DFT results

With HSE06 ΔSCF on r2SCAN+rVV10 geometries, we obtain for a C atom (in a molecule with no bond to the surface; bonded to 2 H and 2 C; one of 4 alike) of intact adsorbed HexSH on hydroxylated α-Al2O3(0001) termination with 15.3 μ-OH/nm² (surface coverage 0.73 nm⁻²) (remark: its lab check passed, but had no case like this) a C 1s BE (vs. E_vac of the adsorbate-free surface, one-point calibration to experiment) of 289.71 eV.
Calculations on a C atom (bonded to 3 H and C; 1.8 Å above the adsorbate-free surface's top heavy atom) of intact adsorbed Ti(OiPr)4 on bare β-Si3N4(0001) (coverage 0.67 per nm²) with r2SCAN ΔSCF on r2SCAN+rVV10 geometries (remark: its lab check passed, but had no case like this; the surface is metastable, as it has a lower form) yield a C 1s BE (vs. E_vac of the adsorbate-free surface, one-point calibration to experiment) of 290.75 eV.
With HSE06 ΔSCF on r2SCAN+rVV10 geometries, we obtain for a C atom (in C2H6GaO; bonded to 3 H and C) of the adsorbed product of the step O-GaEt2* + H2O → O-GaEt(OH)* + C2H6 (earlier: GaEt3 binds at O-H and loses Et as C2H6) on hydroxylated β-Ga2O3(010) surface with 5.8 terminal and 5.8 bridging OH groups per nm² (surface coverage 0.73 nm⁻²) (remark: its lab check passed, but had no case like this; the product may have lower forms) a C 1s BE (vs. E_vac of the adsorbate-free surface, one-point calibration to experiment) of 290.06 eV.
Calculations on a C atom (bonded to 3 H and N; one of 4 alike) of intact adsorbed SiH2(NMe2)2 on amorphous HfO2 with 6.7 OH per nm² (coverage 0.84 per nm²) with r2SCAN ΔSCF on r2SCAN+rVV10 geometries (remark: its lab check passed, but had no case like this; one small patch, and a learned potential made the glass) yield a C 1s BE (vs. E_vac of the adsorbate-free surface, one-point calibration to experiment) of 290.14 eV.
With PBEsol ΔSCF on r2SCAN+rVV10 geometries, we obtain for a C atom (in C12H10Co2O6; bonded to O, C and 2 Co) of reacted dicobalt hexacarbonyl tert-butylacetylene (rearranged) on hydroxylated (-111) surface of monoclinic ZrO2 with 4.5 bridging OH groups per nm² (surface coverage 0.75 nm⁻²) (remark: its lab check passed, but had no case like this; other products may be lower) a C 1s BE (vs. E_vac of the adsorbate-free surface, one-point calibration to experiment) of 291.27 eV.
With r2SCAN ΔSCF on r2SCAN+rVV10 geometries, we obtain for a C atom (bonded to 2 H and 2 C) of intact adsorbed (3-aminopropyl)triethoxysilane on amorphous SiO2 with 4.1 F per nm² (coverage 0.69 per nm²) (remark: its lab check passed, but had no case like this; one small patch, and a learned potential made the glass; the surface is metastable, as it has a lower form) a C 1s BE (vs. E_vac of the adsorbate-free surface, one-point calibration to experiment) of 290.72 eV.
Calculations on a C atom (in C6H5CoO; bonded to O and Co, and to Pt of the surface) of the adsorbed product of the step CoCp(CO)2 → Co(C5H5)(CO)* + CO* on pristine Pt(111) (surface coverage 0.94 nm⁻²) with RPBE ΔSCF on r2SCAN+rVV10 geometries (remark: its lab check passed, but had no case like this; not fully relaxed in its magnetic state; the product may have lower forms) yield a C 1s binding energy (referenced to the Fermi level, calibrated to one measured line) of 285.62 eV.
With r2SCAN ΔSCF on HSE06 geometries, we obtain for an added C atom (bonded to 3 O at 1.26 to 1.30 Å; 0.2 Å into the amorphous In3GaZn2O8 from the interface) at C on O's site with added H (charge +7; 0.6 Å into the amorphous In3GaZn2O8 from the interface) in a stack of amorphous Al2O3/amorphous In3GaZn2O8 heterostructure (remark: atoms' shifts narrowly missed their lab check; one small model of the interface; includes a wider rearrangement of the stack; an unsure alignment; atoms move off their sites; a final state kept from drawing electrons into an empty level) a C 1s core-level binding energy referenced to the a-In3GaZn2O8 VBM (calibrated against one experimental line) of 289.09 eV.
With r2SCAN ΔSCF on r2SCAN+rVV10 geometries, we obtain for a C atom (in C12H30N3Ti; bonded to 2 H, N and C; one of 6 alike) of the adsorbed product of the step O-H* + Ti(NEt2)4 → O-Ti(NEt2)3* + HNEt2 on anatase TiO2(001) hydroxylated to 4.7 terminal OH groups/nm² (surface coverage 0.78 nm⁻²) (remark: its lab check passed, but had no case like this; the real surface's full reconstruction is left out; the product may have lower forms) a C 1s BE (vs. E_vac of the adsorbate-free surface, one-point calibration to experiment) of 290.65 eV.
With RPBE ΔSCF on r2SCAN+rVV10 geometries, we obtain for a C atom (in C8H20N2Si; bonded to 3 H and C; one of 4 alike) of reacted SiH2(NEt2)2 (split into C8H20N2Si (on O and Ru) and 2 × H (on Ru)) on O-precovered Ru(0001) (0.25 ML, hcp sites, 2×2) (surface coverage 0.57 nm⁻²) (remark: its lab check passed, but had no case like this; other products may be lower) a C 1s binding energy (referenced to the Fermi level, calibrated to one measured line) of 284.87 eV.
With PBEsol ΔSCF on r2SCAN+rVV10 geometries, we obtain for a C atom (in CH3AlCl; bonded to 3 H and Al) of reacted AlMe2Cl (split into CH3AlCl (on Cu and O) and CH3O (with O from the slab, with no bond to the surface)) on pristine Cu2O(111) (surface coverage 0.81 nm⁻²) (remark: its lab check passed, but had no case like this; another termination may be more stable; the surface is metastable, as it has a lower form; other products may be lower) a C 1s BE (vs. E_vac of the adsorbate-free surface, one-point calibration to experiment) of 289.12 eV.
With PBEsol ΔSCF on r2SCAN+rVV10 geometries, we obtain for a C atom (in CH3; bonded to 3 H, and to Ge of the surface) of reacted AlMe2(OiPr) (split into C4H10AlClO (with Cl from the slab, with no bond to the surface) and CH3 (on Ge)) on Si0.5Ge0.5(100)-(2×1), with one Cl on each dimer atom (coverage 0.82 per nm²) (remark: its lab check passed, but had no case like this; one random arrangement of the alloy; other products may be lower) a C 1s BE (vs. E_vac of the adsorbate-free surface, one-point calibration to experiment) of 289.46 eV.
With r2SCAN ΔSCF on r2SCAN+rVV10 geometries, we obtain for a C atom (bonded to H and 2 O, and to O of the surface) of intact adsorbed HCOOH on adsorbate-free Y2O3(111) in the bixbyite structure (surface coverage 0.52 nm⁻²) (remark: its lab check passed, but had no case like this; at best metastable, as a reacted form is lower) a C 1s BE (vs. E_vac of the adsorbate-free surface, one-point calibration to experiment) of 293.44 eV.
With PBEsol ΔSCF on r2SCAN+rVV10 geometries, we obtain for a C atom (bonded to 2 F, and to N and Ti of the surface) of intact adsorbed CF2 on bare TiN(100) (coverage 0.86 per nm²) (remark: its lab check passed, but had no case like this) a C 1s binding energy (referenced to the Fermi level, calibrated to one measured line) of 288.03 eV.
Calculations on a C atom (bonded to H, 2 C and Ru, and to Mo of the surface) of intact adsorbed RuCp2 on pristine Mo(110) (surface coverage 0.89 nm⁻²) with r2SCAN ΔSCF on r2SCAN+rVV10 geometries (remark: its lab check passed, but had no case like this; partly dissociated, with a bond stretched by over 18%) yield a C 1s binding energy (referenced to the Fermi level, calibrated to one measured line) of 284.35 eV.
With r2SCAN ΔSCF on r2SCAN+rVV10 geometries, we obtain for a C atom (in a molecule with no bond to the surface; bonded to H, 2 C and Co; one of 5 alike) of intact adsorbed CoCp(CO)2 on amorphous InGaZnO4 with 6.9 OH per nm² (coverage 0.86 per nm²) (remark: its lab check passed, but had no case like this; one small patch, and a learned potential made the glass; the surface is metastable, as it has a lower form) a C 1s BE (vs. E_vac of the adsorbate-free surface, one-point calibration to experiment) of 290.31 eV.